r²SCAN on HSE06 geometries run on monoclinic ZrO2 in P21/c, no. 14, F–Si complex (FO–SiZr), charge 0, spin 1/2, on the O site with 4 Zr at a mean 2.21 Å, about C1 symmetry, nucleus: Zr with 7 O at 2.05 to 2.28 Å, 3.43 Å from the atom with the most spin (remark: this charge is never the stable one) finished: quadrupole coupling eQVzz/h of ⁹¹Zr = -18.4 MHz, net spin on the atom (in its Voronoi cell) = 0.012 electrons
r²SCAN on HSE06 geometries run on ordered Hf0.5Zr0.5O2 in Pc, no. 7, Al–vacancy complex (AlZr–VO), polar orthorhombic phase, Hf and Zr in alternate (001) planes, charge 0, spin 1/2, on the O site with 2 Hf and 2 Zr at a mean 2.19 Å, about C1 symmetry, nucleus: Zr with 6 O at 2.04 to 2.24 Å, with the most spin (remark: not checked against measurements) finished: quadrupole coupling eQVzz/h of ⁹¹Zr = -47.3 MHz